Computed values

compound & space group & case & theory & remark & result \\
\hline
YIr$_{2}$O$_{6}$ & P$\bar{3}$1m, #162 & (11$\bar{2}$0) slab, 5.2 Å thick layer & MS-B86bl & not the ground state & net magnetic moment μ 0.3 μ_B/atom \\
macedonite (lead titanate) & - & C$_{\mathrm{O}}$ center (1-fold site), sublattice concentration 1/18 & OFR2 & doubtful: it includes the strain energy of another functional's geometry & substitution energy 7.7 eV \\
hexagonal YGaO$_{3}$ & P6$_{3}$cm, #185 & Rh$_{\mathrm{Ga}}$ center, sublattice concentration 1/6 & MACE-MPA-0 (machine-learned potential) & - & substitution energy 4.2 eV \\
IrGaAl4 & I41/amd & - & PET-OMAD-S (machine-learned potential) & - & lowest zone-center optical phonon frequency (negative if imaginary) 102.5 cm-1 \\
HfNb7Al2C6 & P3m1 & Hg substituting for Al (next to 6 Al and 6 Nb), 12.5% Hg & OFR2 & - & density of states within about 0.4 eV of the Fermi energy 0.237 states/eV per atom \\
Cs$_{2}$TeCl$_{4}$I$_{2}$ & I4/mmm, #139 & - & DFT-r2SCAN & - & E$_{onset}$ (α = 10 μm⁻¹) 2.295 eV; spectral reflectance at 589 nm 22.11 %; refractive index at 589 nm 2.775; optical constant k at λ = 589 nm 0.014; refractive index at 193 nm 1.527 \\
SrCu$_{2}$In$_{5}$ & C2/m, #12 & (001) slab, 4.0 Å thick layer & BEEF-vdW & - & density of states within about 0.2 eV of the Fermi energy 0.900 states/eV per atom \\
Ti$_{4}$FeZn & P4/mmm, #123 & (110) slab, 10.4 Å thick layer & DFT-PBEsol & - & surface energy σ 2.2 J m⁻² \\
Sc$_{2}$PtPd & Fm$\bar{3}$m, #225 & Pd$_{\mathrm{Sc}}$ (q = 0) center, vs. pure elements, 32 atoms/cell & DFT-PBEsol & - & formation enthalpy 0.6 eV \\
SrMg$_{4}$AgZn$_{2}$ & R$\bar{3}$m, #166 & Cd$_{\mathrm{Ag}}$ center, sublattice concentration 1/4 & r2SCAN+D3(BJ)-ATM & - & substitution energy 0.2 eV \\
Pb$_{2}$CGe & R3m, #160 & (11$\bar{2}$0) slab, 6.1 Å thick layer & PBEsol+D3(BJ) & doubtful: it includes the strain energy of another functional's geometry & surface energy σ 0.1 J m⁻² \\
Zn$_{4}$S$_{3}$Se & R3m, #160 & Hg$_{\mathrm{Zn}}$ center (site 3 of 4), sublattice concentration 1/16 & OFR2 & - & calculated largest gap near E$_{F}$ 1.523 eV; calculated electronic gap between occupied and empty levels 1.523 eV \\